Task: estimate the DFT-r2SCAN result for triclinic CaMnHf2Se6 in P-1, no. 2.
Answer: computed energy band gap 0.60 eV